{"compound": "GaAs (F-43m) with Ge replacing 1.56% of the Ga atoms (3.4×10²⁰ cm⁻³)", "system": "non-SOC calculation, ordered array of neutral impurities, host at its undoped r2SCAN lattice constants", "method": "r²SCAN", "remark": "not checked against measurements; the Fermi level is uncertain; the sampled k-points may miss some valleys", "electron Fermi energy referenced to the conduction band edge [eV]": 0.712}
{"compound": "a-SiO2 with a surface OH coverage of 4.1 per nm²", "system": "reaction OH* + Hhfac → hfac* + H2O (Hhfac = hexafluoroacetylacetone (enol)), 1.45 nm² surface unit cell", "method": "r2SCAN+rVV10", "remark": "not checked against measurements; one patch of a glass that a learned potential made; the slab has a lower form", "ΔE_rxn (separated reactants → adsorbed products) [eV]": -0.39, "ΔE_r for non-interacting reactants going to non-interacting products [eV]": 0.00, "energy of desorption of the volatile product [eV]": 0.39}
{"compound": "Cu", "system": "F interstitial migration, path: the lowest for long-range travel", "method": "RPBE", "remark": "the same calculation in PBEsol missed its lab check", "lowest eigenvalue of the saddle-point elastic dipole tensor relative to the orientation-averaged ground state (positive for lattice expansion) [eV]": -3.5, "intermediate principal component of the activation elastic dipole, saddle point minus orientation-averaged ground state (positive if it expands the crystal) [eV]": 1.9, "largest principal value of the saddle-point elastic dipole tensor relative to the orientationally averaged ground-state dipole tensor (positive for lattice expansion) [eV]": 1.9}
{"compound": "Ni4LuP2", "space_group": "P42/mnm, no. 136", "system": "r²SCAN geometry", "method": "r2SCAN + Boltzmann transport with a constant relaxation time", "remark": "this method missed its lab check on Hall coefficients for a constant mean free path", "ordinary low-field Hall coefficient R_H for B ∥ a at 295 K (negative for electrons) [×10⁻¹⁰ m³/C]": 3.76, "normal Hall coefficient at 295 K in a weak magnetic field parallel to c (negative for n-type conduction) [×10⁻¹⁰ m³/C]": 8.58, "direction-averaged initial slope dρ_H/dB of the ordinary Hall resistivity at 295 K (negative if electron-like) [×10⁻¹⁰ m³/C]": 5.37}
{"compound": "Pt_5 cluster on an h-BN monolayer", "system": "lowest-energy isomer identified, without surface reaction", "method": "rev-vdW-DF2", "remark": "the same calculation in r2SCAN+rVV10 missed its lab check", "binding energy per atom relative to isolated adatoms (positive = bound) [eV]": 1.75, "detachment energy of one atom to an isolated adatom [eV]": 2.30, "excess energy per atom relative to the bulk metal [eV]": 2.35, "E_3 + E_2 − E_N (adsorbed clusters, N the total number of atoms) [eV]": 3.30}
{"compound": "monoclinic HfO2", "space_group": "P21/c, no. 14", "system": "defect pair of H in an interstitial position and F in an interstitial position (H(i)–F(i)), charge +1, spin 1/2, about C1 symmetry, nucleus: Hf with 7 O at 2.05 to 2.24 Å, 3.06 Å from the atom with the most spin", "method": "HSE06", "N↑ − N↓ in the atom's Voronoi cell [electrons]": -0.006, "d-orbital spin population in the atom's PAW sphere [electrons]": -0.005}
{"compound": "H(ads) on bare Ru(0001), atomic adsorption", "system": "surface coverage 0.99 /nm²", "method": "r2SCAN+rVV10", "E_def(surface) [eV]": 0.02, "adsorbate-surface interaction energy E_int at the adsorbed geometry [eV]": -3.07, "non-local van der Waals contribution to the adsorption energy [eV]": -0.04, "ΔZPE of adsorption [eV]": 0.17, "highest normal-mode wavenumber of the adsorbate in the harmonic approximation [cm-1]": 1111}
{"compound": "a-InGaZnO4 with a surface OH coverage of 6.9 per nm²", "system": "bis(ethylcyclopentadienyl)ruthenium adsorbed on a full inhibitor layer of (dimethylamino)trimethylsilane (bound by SiMe3(NMe2) + H* → SiC3H9* + C2H7N; 3.4 per nm²), less one molecule per cell,, 1.16 nm² surface unit cell", "method": "transition-state theory on r2SCAN+rVV10", "remark": "not checked against measurements; one patch of a glass that a learned potential made; the slab has a lower form; with estimated vibrations", "activation energy of non-dissociative desorption at 250 °C (Arrhenius) [eV]": 0.62, "log10 of the desorption prefactor of the molecularly adsorbed species in s⁻¹ at 250 °C": 18.2, "log10(k_des/s⁻¹) for molecular desorption at 150 °C": 10.8, "log10(k_des/s⁻¹) for molecular desorption at 250 °C": 12.3}